Simulation summary

We ran r²SCAN+rVV10 on Mn2TaSe6 in C2/m and found that its bulk modulus B_0 is 37 GPa.